DFT results

With MACE-MPA-0 (machine-learned potential), we obtain for MgCd₄S₃Te₂ in R3m, No. 160 a lowest zone-center optical phonon frequency (negative if imaginary) of 23.29 cm^-1. Calculations on Al₄NAs₂Sb in I4̄, No. 82 (at the lattice parameters of Ga₄NAs₂Sb) with LDA yield a lowest zone-center optical phonon frequency (negative if imaginary) of 103.0 cm^-1. Calculations on Y₃PdZn₃Si₂ in P6̄2m, No. 189 with PBEsol yield a lowest zone-center optical phonon frequency (negative if imaginary) of 110.0 cm^-1, an e-ph resistivity at room temperature (I ∥ ab) of 49.94 micro-ohm cm, a c-axis resistivity due to electron-phonon scattering at room temperature of 52.24 micro-ohm cm, an electron-phonon coupling parameter of 0.386 and an electron MFP at room temperature of 4.750 nm. Calculations on WMnNiAl in F4̄3m, No. 216 with r2SCAN yield a lowest zone-center optical phonon frequency (negative if imaginary) of 181.8 cm^-1. With PET-MAD-S 1.6 (machine-learned potential), we obtain for Ge8SSe3Te4 in R-3m a lowest zone-center optical phonon frequency (negative if imaginary) of -140.2 cm^-1. Calculations on ordered Mg₀.₂Zn₀.₈Se in I4̄m2, No. 119 ((001)-plane biaxial strain: -4.5%, cell clamped out of plane) with PBEsol yield a lowest zone-center optical phonon frequency (negative if imaginary) of 34.66 cm^-1, a ⟨ε∞⟩ of 6.700, a static refractive index n(0) averaged over directions of 2.588 and an optical birefringence (extraordinary minus ordinary) of 0.003. With CHGNet 0.3.0 (machine-learned potential), we obtain for ordered CdS₀.₅Se₀.₅ in I4₁/amd, No. 141 (under biaxial strain of -1.5% in the (001) plane) a lowest zone-center optical phonon frequency (negative if imaginary) of -74.04 cm^-1. With PBEsol, we obtain for PtIrNi₂Si₂ in P3m1, No. 156 a lowest zone-center optical phonon frequency (negative if imaginary) of 104.9 cm^-1, an e-ph resistivity at room temperature (I ∥ ab) of 11.77 micro-ohm cm, a c-axis resistivity due to electron-phonon scattering at room temperature of 19.41 micro-ohm cm, an electron-phonon coupling parameter of 0.224 and an electron MFP at room temperature of 10.92 nm. Calculations on ordered Mg₀.₂Hg₀.₈O in I4/m, No. 87 (at the lattice parameters of MgCd₄O₅) with r2SCAN yield a lowest zone-center optical phonon frequency (negative if imaginary) of 67.71 cm^-1. Calculations on BaMgLi₂V₂O₈ in P3̄, No. 147 with r2SCAN+D3(BJ)-ATM yield a lowest zone-center optical phonon frequency (negative if imaginary) of 107.0 cm^-1, a ⟨ε∞⟩ of 3.482, a static refractive index n(0) averaged over directions of 1.866 and an optical birefringence (extraordinary minus ordinary) of -0.052. With PBEsol, we obtain for YCo₂Ag in P4/mmm, No. 123 a lowest zone-center optical phonon frequency (negative if imaginary) of 65.30 cm^-1. With non-SCC DFTB (tight binding), we obtain for low quartz (silica) a lowest zone-center optical phonon frequency (negative if imaginary) of 110.4 cm^-1.